Computed values

Compound  Symmetry  Case  Method  Result  experiment
Ag2CuPS4  I-4, tetragonal  -  r2SCAN  ΔE_f -0.29 eV/atom  -
Ti2MoN4  Amm2, orthorhombic  -  r2SCAN  mean atomic volume 10.1 Å³/atom  -
CuTiS2  P21/m, monoclinic  -  r²SCAN+rVV10  mean atomic volume 16.5 Å³/atom  -
CuSn2Bi3  P3, trigonal  -  r²SCAN+rVV10  ΔE_f 0.03 eV/atom  -
Sc3InSe4  C2/m, monoclinic  -  r²SCAN+rVV10  ρ 5.06 g/cm3; energy above the lowest-energy combination of other phases 51 meV atom⁻¹; E_coh 4.94 eV/atom; density of states at the Fermi energy 0.33 per eV per atom  -
TiTa3C  Pm  -  r2SCAN  mean atomic volume 15.4 Å³/atom  -
CuMnOSe  P2/c  -  r²SCAN+rVV10  site magnetic moment (max.) 3.64 Bohr magnetons; magnetization 0.00 T; absolute value of the spin polarization at E_F 0.00 %; energy by which FM order is favored over the best competing order -61 meV per magnetic atom  -
Li3B4O6N  R3, rhombohedral  -  r2SCAN  K_0 202 GPa  -
(001) Mn4Ir3Ga surface  I-4m2, tetragonal  -  r2SCAN  surface energy γ 1.98 J/m^2  -
Sc3Ge2  P63/mmc  -  r2SCAN  ΔE_f -0.89 eV/atom  -
Re3HSe4  C2/m  (110) surface  r²SCAN+rVV10  surface energy γ 0.37 J/m^2  -
CsCl-type HfOs  -  -  the RPA on formation and cohesion (on r²SCAN's orbitals)  RPA formation energy -0.72 eV/atom; RPA cohesive energy 8.23 eV/atom  formation enthalpy -93.4 kJ/mol, or -0.484 eV/atom